DFT results

Task: estimate the DFT-PBE result for VNb$_{2}$TaN$_{4}$ [R3m, rhombohedral].
Answer: lattice constant a 3.084 Å, lattice parameter c 30.07 Å, volumetric mass density 9.525 g/cm^3 and average nearest-neighbour interatomic distance 2.160 Å

Task: estimate the DFT-PBEsol result for ordered ZnS$_{0.2}$Se$_{0.8}$ [R3m, rhombohedral] (-0.5% biaxial strain in the (0001) plane).
Answer: lattice constant a 3.922 Å, lattice parameter c 48.45 Å, volumetric mass density 5.209 g/cm^3, average nearest-neighbour interatomic distance 2.393 Å, shortest bond length from S to its first coordination sphere 2.317 Å and maximum first-shell S–neighbour separation r$_{max}$ 2.367 Å

Task: estimate the DFT-PBE result for Al$_{4}$Cu$_{2}$NiAg [Pmmm, orthorhombic] (+3% biaxial strain in the (001) plane).
Answer: lattice constant a 3.088 Å, unit-cell edge length b 6.031 Å, lattice parameter c 6.027 Å, volumetric mass density 5.940 g/cm^3, average nearest-neighbour interatomic distance 2.598 Å and shortest bond length from Ag to its first coordination sphere 2.705 Å

Q: What does DFT-PBEsol give for HgPtO$_{2}$ [P2$_{1}$/c, monoclinic] (-2% uniaxial strain along [010])?
A: The lattice constant a is 5.072 Å, the unit-cell edge length b is 4.374 Å, the lattice parameter c is 5.440 Å, the volumetric mass density is 11.99 g/cm^3, the average nearest-neighbour interatomic distance is 2.029 Å and the shortest bond length from O to its first coordination sphere is 1.993 Å.

Q: What does DFT-PBE give for MoNbTi$_{2}$N$_{4}$ [P3m1, trigonal] (-0.5% uniaxial strain along [1-100])?
A: The lattice constant a is 2.889 Å, the lattice parameter c is 11.19 Å, the volumetric mass density is 6.970 g/cm^3, the average nearest-neighbour interatomic distance is 2.149 Å, the shortest bond length from Mo to its first coordination sphere is 2.145 Å and the maximum first-shell Mo–neighbour separation r$_{max}$ is 2.161 Å.

Task: estimate the DFT-PBEsol result for NbTaSb$_{2}$O$_{10}$ [Pm, monoclinic] (+2.4% biaxial strain in the (001) plane).
Answer: lattice constant a 6.914 Å, unit-cell edge length b 3.915 Å, lattice parameter c 7.691 Å, volumetric mass density 5.698 g/cm^3, average nearest-neighbour interatomic distance 1.949 Å and shortest bond length from Nb to its first coordination sphere 1.871 Å

Q: What does DFT-PBEsol give for wurtzite MgS (-1.6% biaxial strain in the (0001) plane)?
A: The lattice constant a is 3.961 Å, the lattice parameter c is 6.529 Å, the volumetric mass density is 2.110 g/cm^3, the average nearest-neighbour interatomic distance is 2.429 Å, the shortest bond length from S to its first coordination sphere is 2.429 Å and the maximum first-shell S–neighbour separation r$_{max}$ is 2.446 Å.
Experimentally, unstrained MgS (Fm-3m) has a density of 2.68 g/cm³ (pycnometry).

Q: What does DFT-PBE give for Au$_{2}$Na$_{4}$SbAs [Amm2, orthorhombic]?
A: The lattice constant a is 5.947 Å, the unit-cell edge length b is 9.159 Å, the lattice parameter c is 7.314 Å, the volumetric mass density is 5.690 g/cm^3, the average nearest-neighbour interatomic distance is 2.830 Å and the shortest bond length from Au to its first coordination sphere is 2.529 Å.